Simulation summary

Formula  Space group  System  Method  Result
Fe4LuP2  P42/mnm  (110) surface plane  r2SCAN meta-GGA  surface energy σ 1.8 J/m^2
HfCu3O5  P-1  -  r2SCAN meta-GGA  largest atomic magnetic moment 0.61 μ_B; magnetization 0.00 T; energy change from FM to the most stable non-FM ordering -42 meV per magnetic atom
Zr7Mn2Ru2AlO2  Imm2  -  r2SCAN meta-GGA  volumetric mass density 7.29 g/cm³; E_compound − E_competing phases 37 meV atom⁻¹; cohesive energy of the solid 6.00 eV atom⁻¹; density of states at the Fermi level 0.54 per eV per atom
ZnMn3O4  P-43m  -  r2SCAN+U  magnetisation μ₀M with spins free to rotate 0.00 T; net magnetic moment per magnetic atom with unconstrained spin directions 0.00 μ_B
SnCa3O4  P-1  -  r2SCAN meta-GGA  formation energy from the elements -2.7 eV atom⁻¹
Fe3Tl2RbO6  P21  -  r2SCAN+rVV10  V/N 18 A^3/atom
Na6Cd2O8  R3m  -  HSE06 hybrid DFT  calculated direct band gap 1.57 eV; calculated fundamental gap including spin–orbit effects 1.56 eV
AlFe2C  R-3m  -  DFT (PBEsol)  formation energy from the elements -0.1 eV atom⁻¹